First-principles data

DFT (PBE) predicts that a hcp ruthenium(10-11) slab [#194] has a surface energy of 2.9 J/m².
VASP (PBEsol with hybrid band edges) predicts that the 4H polytype of SiC containing 10^18.8 Al atoms/cm³ and 10^19.8 Ge atoms/cm³ as dopants after growth at 2200 °C with anion share 1 has a log10 of the holes per cm³ of 16.59, an acceptor level of 0.354 eV and a supersaturation of -0.493 eV.
golden rule on k·p from HSE with spin-orbit coupling, exact exchange interpolated by composition predicts that AlIn3Sb4 with −1.3% applied strain has a radiative coefficient B of 1.72 10⁻¹⁰ cm³/s.
DFT (PBE) gives a Cu3Au-type LiAu3(211) slab a surface energy of 0.9 J/m².
DD-r²SCANH with spin-orbit coupling gives potassium pentafluorobismuthate(III) (K2BiF5) [#63] an excess of the least direct gap over the band gap by DD-r2SCANH of 0.04 eV.
r²SCAN+rVV10 predicts that VRh [Cmmm] has a formation energy of -0.4 eV per atom.
DFT (r2SCAN) gives the (20-1) surface of Nb3Os2CuSn3 [Cc] (remark: may be polar) a surface energy of 2.1 J/m².
DFT (r2SCAN) predicts that the (11-20) surface of Ba3Ir2Ga [P-31m] has a surface energy of 0.5 J/m².
r²SCAN+rVV10 gives ordered Rb0.25K0.75S [#5] a density of 2.15 g/cm³ and a cohesive energy of 3.08 eV/atom.
DFT (r2SCAN) gives PdAgH [P4/mmm] a magnetic moment of 0.0 μB per atom.
DFT (PBE) predicts that a Ru1 Sc2(211) slab [#140] has a work function of 3.5 eV.
VASP (PBEsol with hybrid band edges) predicts that a crystal of GaAs with zinc doping of 10^17.4 per cm³, thermally annealed at 400 °C following 700 °C growth at anion share 0.38 under hydrogen at 10^−1 bar (remark: in holes, at the solubility limit) has a log10 of the doping limit per cm³ of 19.50.
r²SCAN+rVV10 predicts that Cl1 Gd1 Se1 [#59] has a theoretical least direct gap of 2.75 eV.
VASP (PBE) predicts that Ag deposited on +2%-strained Ag(100) at 300 K and 0.02 ML/s has a terrace barrier of 0.470 eV, a descent barrier of 0.600 eV, a log10 of the islands per cm² of 11.88, a seed left bare at 1 ML of 23.7 % and an atoms swapped into the seed of 0.0 %.
r²SCAN+rVV10 predicts that Cd1 O6 Sb2 [#163] has a magnetic moment of 0.0 μB per atom.
HSE06 defect energies with mass action predicts that WS2:Ta (N_Ta = 10^20 cm⁻³, T_growth = 900 °C, anion share = 0.6) has a log10 of the holes per cm³ of 18.91 and a supersaturation of -0.529 eV.